Relaxed structures from a DFT study of Ru(CO)4 adsorbed on Ru(0001) precovered with 7.9 CO per nm²

They can include metastable forms and reference structures, such as a clean host or a free molecule. Learned potentials proposed many of the starting structures, and made any amorphous part.

A slab (C12O12Ru65), relaxed in rev-vdW-DF2 with the first 32 atoms held:
89
Lattice="10.8425 0 0 -5.4212 9.3898 0 0 0 25" pbc="T T F"
Ru 0 1.565 6
Ru 2.711 1.565 6
Ru 5.421 1.565 6
Ru 8.132 1.565 6
Ru -1.355 3.912 6
Ru 1.355 3.912 6
Ru 4.066 3.912 6
Ru 6.777 3.912 6
Ru -2.711 6.26 6
Ru 0 6.26 6
Ru 2.711 6.26 6
Ru 5.421 6.26 6
Ru -4.066 8.607 6
Ru -1.355 8.607 6
Ru 1.355 8.607 6
Ru 4.066 8.607 6
Ru 1.355 0.783 8.138
Ru 4.066 0.783 8.138
Ru 6.777 0.783 8.138
Ru 9.487 0.783 8.138
Ru 0 3.13 8.138
Ru 2.711 3.13 8.138
Ru 5.421 3.13 8.138
Ru 8.132 3.13 8.138
Ru -1.355 5.477 8.138
Ru 1.355 5.477 8.138
Ru 4.066 5.477 8.138
Ru 6.777 5.477 8.138
Ru -2.711 7.825 8.138
Ru 0 7.825 8.138
Ru 2.711 7.825 8.138
Ru 5.421 7.825 8.138
Ru 2.706 1.555 10.238
Ru 5.421 1.575 10.239
Ru -1.35 3.906 10.238
Ru 1.352 3.904 10.24
Ru 2.731 6.251 10.247
Ru -4.065 8.6 10.231
Ru 1.343 8.582 10.24
Ru 0.01 1.567 10.267
Ru 8.152 1.559 10.256
Ru 4.088 3.915 10.295
Ru 6.78 3.903 10.258
Ru -2.708 6.257 10.266
Ru 0 6.269 10.271
Ru 5.418 6.261 10.255
Ru -1.34 8.593 10.271
Ru 4.075 8.61 10.269
Ru 6.789 0.809 12.322
Ru 9.445 0.752 12.335
Ru 8.128 3.126 12.326
Ru 4.078 5.507 12.327
Ru 5.405 7.81 12.333
Ru 1.337 0.805 12.438
Ru 4.076 0.78 12.373
Ru 0.012 3.106 12.443
Ru 5.456 3.119 12.351
Ru 2.745 3.153 12.406
Ru -1.353 5.502 12.431
Ru 1.368 5.494 12.381
Ru 6.737 5.458 12.403
Ru -2.689 7.814 12.435
Ru 0.008 7.83 12.386
Ru 2.762 7.821 12.391
C -1.315 3.925 13.832
C -4.041 8.62 13.832
C 0.85 2.049 14.015
C -1.601 6.92 13.958
C 3.355 3.579 14.164
C 3.901 0.673 14.271
C 6.688 1.571 14.257
C 6.604 5.408 14.308
C 1.163 5.482 14.278
C 3.319 7.518 14.47
O 6.153 2.579 14.636
Ru 2.273 9.254 14.599
O -1.594 3.791 14.98
O 3.907 6.674 15.043
O -4.292 8.478 14.986
O -1.479 6.981 15.129
O 0.909 2.084 15.188
O 3.611 3.756 15.278
O 3.794 0.619 15.417
O 1.043 5.457 15.423
O 6.557 5.387 15.456
C 8.883 0.59 15.902
C 1.192 8.639 16.043
O 9.565 1.004 16.722
O 0.575 8.282 16.941

A slab (C12O12Ru65), relaxed in rev-vdW-DF2 with the first 32 atoms held:
89
Lattice="10.8425 0 0 -5.4212 9.3898 0 0 0 25" pbc="T T F"
Ru 0 1.565 6
Ru 2.711 1.565 6
Ru 5.421 1.565 6
Ru 8.132 1.565 6
Ru -1.355 3.912 6
Ru 1.355 3.912 6
Ru 4.066 3.912 6
Ru 6.777 3.912 6
Ru -2.711 6.26 6
Ru 0 6.26 6
Ru 2.711 6.26 6
Ru 5.421 6.26 6
Ru -4.066 8.607 6
Ru -1.355 8.607 6
Ru 1.355 8.607 6
Ru 4.066 8.607 6
Ru 1.355 0.783 8.138
Ru 4.066 0.783 8.138
Ru 6.777 0.783 8.138
Ru 9.487 0.783 8.138
Ru 0 3.13 8.138
Ru 2.711 3.13 8.138
Ru 5.421 3.13 8.138
Ru 8.132 3.13 8.138
Ru -1.355 5.477 8.138
Ru 1.355 5.477 8.138
Ru 4.066 5.477 8.138
Ru 6.777 5.477 8.138
Ru -2.711 7.825 8.138
Ru 0 7.825 8.138
Ru 2.711 7.825 8.138
Ru 5.421 7.825 8.138
Ru 2.713 1.555 10.244
Ru 5.413 1.579 10.232
Ru 8.154 1.555 10.246
Ru -1.35 3.911 10.244
Ru 1.347 3.906 10.247
Ru 2.727 6.244 10.235
Ru -2.708 6.257 10.211
Ru -4.067 8.602 10.246
Ru -0.002 1.556 10.263
Ru 4.091 3.925 10.284
Ru 6.774 3.918 10.273
Ru 5.427 6.249 10.272
Ru 0.004 6.257 10.272
Ru -1.351 8.602 10.277
Ru 1.356 8.588 10.252
Ru 4.058 8.613 10.267
Ru 4.048 0.755 12.34
Ru 6.783 0.796 12.305
Ru 0.014 7.837 12.332
Ru 1.375 0.774 12.415
Ru 9.452 0.765 12.39
Ru 0.001 3.131 12.385
Ru 5.405 3.107 12.391
Ru 8.144 3.111 12.377
Ru 2.722 3.151 12.381
Ru 1.339 5.446 12.353
Ru -1.33 5.48 12.434
Ru 4.057 5.472 12.359
Ru 6.76 5.47 12.407
Ru -2.706 7.849 12.418
Ru 2.698 7.791 12.401
Ru 5.388 7.829 12.393
C 0.132 1.609 13.839
C -0.051 4.991 13.936
C -2.566 6.367 13.895
C -2.722 9.307 13.908
C 5.659 4.971 13.957
C 6.02 1.205 14.189
C 2.724 3.213 14.294
C 8.233 3.226 14.282
C 5.44 7.932 14.301
O 5.414 2.193 14.544
C 2.546 7.112 14.465
Ru 1.555 8.886 14.578
O -0.029 1.602 15.014
O 2.838 0.057 15.073
O 0.103 4.928 15.103
O 5.457 4.886 15.106
O 2.937 6.187 15.076
O -2.64 6.345 15.076
O 2.708 3.224 15.442
O 8.274 3.3 15.429
O 5.484 7.99 15.449
C 0.299 8.174 15.827
C 8.02 0.123 16.042
O -0.437 7.753 16.598
O 8.629 0.485 16.944

A slab (C12O12Ru65), relaxed in rev-vdW-DF2 with the first 32 atoms held:
89
Lattice="10.8425 0 0 -5.4212 9.3898 0 0 0 25" pbc="T T F"
Ru 0 1.565 6
Ru 2.711 1.565 6
Ru 5.421 1.565 6
Ru 8.132 1.565 6
Ru -1.355 3.912 6
Ru 1.355 3.912 6
Ru 4.066 3.912 6
Ru 6.777 3.912 6
Ru -2.711 6.26 6
Ru 0 6.26 6
Ru 2.711 6.26 6
Ru 5.421 6.26 6
Ru -4.066 8.607 6
Ru -1.355 8.607 6
Ru 1.355 8.607 6
Ru 4.066 8.607 6
Ru 1.355 0.783 8.138
Ru 4.066 0.783 8.138
Ru 6.777 0.783 8.138
Ru 9.487 0.783 8.138
Ru 0 3.13 8.138
Ru 2.711 3.13 8.138
Ru 5.421 3.13 8.138
Ru 8.132 3.13 8.138
Ru -1.355 5.477 8.138
Ru 1.355 5.477 8.138
Ru 4.066 5.477 8.138
Ru 6.777 5.477 8.138
Ru -2.711 7.825 8.138
Ru 0 7.825 8.138
Ru 2.711 7.825 8.138
Ru 5.421 7.825 8.138
Ru 2.709 1.556 10.227
Ru 5.422 1.576 10.245
Ru -1.352 3.908 10.242
Ru 1.356 3.906 10.234
Ru 2.732 6.251 10.247
Ru 5.418 6.26 10.245
Ru -4.063 8.598 10.234
Ru 1.35 8.581 10.242
Ru 0.006 1.564 10.256
Ru 8.149 1.562 10.258
Ru 4.083 3.912 10.303
Ru 6.775 3.905 10.257
Ru -2.703 6.259 10.265
Ru -0.008 6.274 10.269
Ru -1.338 8.587 10.269
Ru 4.075 8.605 10.272
Ru 6.791 0.808 12.322
Ru 9.452 0.754 12.33
Ru 8.134 3.13 12.329
Ru 5.413 7.814 12.34
Ru 1.345 0.81 12.425
Ru 4.08 0.784 12.367
Ru 0.021 3.108 12.437
Ru 2.706 3.123 12.369
Ru 5.442 3.128 12.409
Ru -1.35 5.504 12.429
Ru 1.368 5.497 12.368
Ru 4.071 5.487 12.372
Ru 6.756 5.473 12.388
Ru -2.681 7.816 12.437
Ru 0.007 7.826 12.395
Ru 2.778 7.815 12.401
C -1.273 3.915 13.838
C 3.829 3.91 13.847
C -4.024 8.661 13.839
C -1.502 6.994 13.942
C 1.053 2.185 13.983
C 6.787 1.597 14.25
C 3.955 0.772 14.274
C 1.259 5.476 14.276
C 6.711 5.471 14.3
C 3.405 7.569 14.529
O 6.304 2.633 14.627
Ru 2.337 9.28 14.596
O -1.526 3.811 14.994
O 3.912 3.957 15.024
O -4.238 8.544 15.002
O 4.036 6.789 15.136
O -1.368 7.046 15.114
O 1.173 2.242 15.152
O 3.872 0.767 15.422
O 1.19 5.444 15.424
O 6.714 5.476 15.448
C 8.991 0.648 15.839
C 1.271 8.695 16.069
O 9.718 1.081 16.61
O 0.661 8.357 16.978

A slab (C12O12Ru65), relaxed in rev-vdW-DF2 with the first 32 atoms held:
89
Lattice="10.8425 0 0 -5.4212 9.3898 0 0 0 25" pbc="T T F"
Ru 0 1.565 6
Ru 2.711 1.565 6
Ru 5.421 1.565 6
Ru 8.132 1.565 6
Ru -1.355 3.912 6
Ru 1.355 3.912 6
Ru 4.066 3.912 6
Ru 6.777 3.912 6
Ru -2.711 6.26 6
Ru 0 6.26 6
Ru 2.711 6.26 6
Ru 5.421 6.26 6
Ru -4.066 8.607 6
Ru -1.355 8.607 6
Ru 1.355 8.607 6
Ru 4.066 8.607 6
Ru 1.355 0.783 8.138
Ru 4.066 0.783 8.138
Ru 6.777 0.783 8.138
Ru 9.487 0.783 8.138
Ru 0 3.13 8.138
Ru 2.711 3.13 8.138
Ru 5.421 3.13 8.138
Ru 8.132 3.13 8.138
Ru -1.355 5.477 8.138
Ru 1.355 5.477 8.138
Ru 4.066 5.477 8.138
Ru 6.777 5.477 8.138
Ru -2.711 7.825 8.138
Ru 0 7.825 8.138
Ru 2.711 7.825 8.138
Ru 5.421 7.825 8.138
Ru 0.032 1.562 10.241
Ru 1.358 3.915 10.244
Ru 2.716 6.236 10.236
Ru 1.358 8.594 10.237
Ru 2.722 1.558 10.252
Ru 5.427 1.56 10.29
Ru 8.116 1.569 10.259
Ru -1.347 3.919 10.256
Ru 4.074 3.906 10.254
Ru 6.786 3.906 10.269
Ru -2.703 6.268 10.253
Ru 0 6.252 10.25
Ru 5.438 6.274 10.27
Ru -4.073 8.602 10.269
Ru -1.337 8.611 10.251
Ru 4.071 8.598 10.264
Ru 1.356 0.787 12.315
Ru 9.526 0.819 12.292
Ru 8.143 3.143 12.329
Ru 4.068 5.466 12.319
Ru 2.699 7.82 12.292
Ru 4.061 0.784 12.368
Ru 0.015 3.107 12.374
Ru 2.721 3.118 12.412
Ru 5.413 3.135 12.366
Ru 6.76 5.448 12.406
Ru -1.37 5.478 12.392
Ru 1.354 5.491 12.378
Ru -0.009 7.839 12.397
Ru -2.759 7.865 12.396
Ru 5.347 7.886 12.447
Ru 6.815 0.73 12.518
C 5.469 1.631 13.825
C 8.261 1.47 13.925
C 4.041 7.117 14.063
C 6.47 4.975 14.236
C -3.261 7.966 14.225
C 0.085 2.971 14.271
C 2.953 3.157 14.302
C -1.562 5.42 14.287
C 1.349 5.668 14.273
C -0.258 8.077 14.268
O 8.174 2.59 14.456
O 4.035 5.961 14.482
Ru 3.619 8.993 14.571
O 5.378 1.647 15.011
O 0.121 2.929 15.421
O 3.082 3.195 15.445
O 6.343 4.729 15.355
O -1.643 5.389 15.435
O 1.348 5.747 15.422
O -3.451 7.978 15.367
O -0.423 8.205 15.401
C 10.309 0.104 15.887
C 2.529 8.647 16.094
O 0.189 0.352 16.747
O 1.939 8.481 17.066

A slab (C12O12Ru65), relaxed in rev-vdW-DF2 with the first 32 atoms held:
89
Lattice="10.8425 0 0 -5.4212 9.3898 0 0 0 25" pbc="T T F"
Ru 0 1.565 6
Ru 2.711 1.565 6
Ru 5.421 1.565 6
Ru 8.132 1.565 6
Ru -1.355 3.912 6
Ru 1.355 3.912 6
Ru 4.066 3.912 6
Ru 6.777 3.912 6
Ru -2.711 6.26 6
Ru 0 6.26 6
Ru 2.711 6.26 6
Ru 5.421 6.26 6
Ru -4.066 8.607 6
Ru -1.355 8.607 6
Ru 1.355 8.607 6
Ru 4.066 8.607 6
Ru 1.355 0.783 8.138
Ru 4.066 0.783 8.138
Ru 6.777 0.783 8.138
Ru 9.487 0.783 8.138
Ru 0 3.13 8.138
Ru 2.711 3.13 8.138
Ru 5.421 3.13 8.138
Ru 8.132 3.13 8.138
Ru -1.355 5.477 8.138
Ru 1.355 5.477 8.138
Ru 4.066 5.477 8.138
Ru 6.777 5.477 8.138
Ru -2.711 7.825 8.138
Ru 0 7.825 8.138
Ru 2.711 7.825 8.138
Ru 5.421 7.825 8.138
Ru 2.699 1.572 10.244
Ru -1.349 3.895 10.23
Ru 0.016 6.277 10.248
Ru 2.718 6.261 10.245
Ru 5.44 6.258 10.249
Ru -1.332 8.588 10.206
Ru 4.082 8.617 10.229
Ru 0.006 1.573 10.262
Ru 5.44 1.575 10.259
Ru 8.143 1.565 10.252
Ru 1.363 3.911 10.267
Ru 4.079 3.905 10.26
Ru 6.782 3.915 10.288
Ru -2.719 6.25 10.252
Ru -4.069 8.613 10.251
Ru 1.357 8.597 10.266
Ru 4.038 0.79 12.317
Ru 6.742 0.754 12.328
Ru 2.721 3.137 12.339
Ru -2.705 7.863 12.339
Ru 1.39 0.786 12.421
Ru 5.383 3.1 12.369
Ru 0.008 3.159 12.436
Ru -1.334 5.476 12.366
Ru 1.36 5.51 12.412
Ru 4.087 5.451 12.368
Ru 0.009 7.841 12.369
Ru 2.711 7.803 12.416
Ru 5.448 7.81 12.411
Ru 9.474 0.799 12.483
Ru 8.114 3.158 12.478
Ru 6.802 5.548 12.472
C 8.071 1.584 13.834
C 1.423 4.046 13.838
C 0.07 1.524 13.858
C 1.547 7.103 13.928
C -3.99 7.205 13.858
C 4.089 8.366 13.912
C 7.202 4.194 13.996
C 4.271 1.389 14.23
C 4.222 5.357 14.279
C -1.172 5.536 14.27
O 4.854 2.388 14.606
Ru -2.23 9.228 14.711
O 7.729 1.355 14.948
O 0.003 1.608 15.041
O 1.605 3.913 15.002
O -3.775 7.432 15.036
O 1.427 7.088 15.1
O 4.112 8.395 15.091
O 7.051 4.183 15.16
O 4.284 5.325 15.425
O -1.094 5.551 15.418
C -1.053 8.589 16.049
C 2.385 0.782 16.165
O -0.353 8.305 16.912
O 2.018 1.362 17.079

A slab (C12O12Ru65), relaxed in rev-vdW-DF2 with the first 32 atoms held:
89
Lattice="10.8425 0 0 -5.4212 9.3898 0 0 0 25" pbc="T T F"
Ru 0 1.565 6
Ru 2.711 1.565 6
Ru 5.421 1.565 6
Ru 8.132 1.565 6
Ru -1.355 3.912 6
Ru 1.355 3.912 6
Ru 4.066 3.912 6
Ru 6.777 3.912 6
Ru -2.711 6.26 6
Ru 0 6.26 6
Ru 2.711 6.26 6
Ru 5.421 6.26 6
Ru -4.066 8.607 6
Ru -1.355 8.607 6
Ru 1.355 8.607 6
Ru 4.066 8.607 6
Ru 1.355 0.783 8.138
Ru 4.066 0.783 8.138
Ru 6.777 0.783 8.138
Ru 9.487 0.783 8.138
Ru 0 3.13 8.138
Ru 2.711 3.13 8.138
Ru 5.421 3.13 8.138
Ru 8.132 3.13 8.138
Ru -1.355 5.477 8.138
Ru 1.355 5.477 8.138
Ru 4.066 5.477 8.138
Ru 6.777 5.477 8.138
Ru -2.711 7.825 8.138
Ru 0 7.825 8.138
Ru 2.711 7.825 8.138
Ru 5.421 7.825 8.138
Ru 2.719 1.57 10.237
Ru 5.439 1.571 10.25
Ru -1.341 3.92 10.226
Ru 1.361 3.9 10.242
Ru 6.782 3.908 10.245
Ru 2.727 6.245 10.245
Ru -4.039 8.605 10.214
Ru 1.352 8.6 10.246
Ru 4.083 8.626 10.243
Ru 0.005 1.57 10.272
Ru 8.139 1.563 10.271
Ru 4.069 3.912 10.258
Ru -2.693 6.258 10.281
Ru -0.013 6.264 10.279
Ru 5.415 6.255 10.25
Ru -1.347 8.585 10.278
Ru 6.797 0.798 12.337
Ru 9.481 0.76 12.329
Ru 2.747 7.812 12.325
Ru 5.384 7.819 12.326
Ru 1.361 0.813 12.432
Ru 4.085 0.776 12.369
Ru 0.02 3.114 12.436
Ru 2.709 3.126 12.381
Ru 5.445 3.115 12.43
Ru 8.12 3.113 12.43
Ru -1.35 5.507 12.418
Ru 1.37 5.475 12.373
Ru 4.075 5.512 12.378
Ru 6.75 5.48 12.38
Ru 0.024 7.838 12.388
Ru -2.709 7.817 12.47
C 4.078 3.766 13.845
C -4.124 8.611 13.78
C 6.813 2.45 13.918
C -1.376 3.708 13.905
C 1.081 2.123 13.989
C -1.631 6.91 13.976
C 2.161 8.271 14.219
C 4.03 0.716 14.286
C 1.299 5.362 14.279
C 6.671 5.453 14.295
O 1.006 8.342 14.598
Ru 4.059 8.33 14.648
O 4.001 3.923 15.018
O -4.471 8.514 14.955
O 6.778 2.231 15.079
O -1.388 3.827 15.081
O -1.485 6.934 15.142
O 1.167 2.193 15.161
O 3.987 0.694 15.433
O 1.259 5.303 15.427
O 6.642 5.431 15.444
C 9.323 0.398 15.879
C 3.965 7.093 16.096
O 9.207 1.25 16.634
O 3.868 6.37 16.98
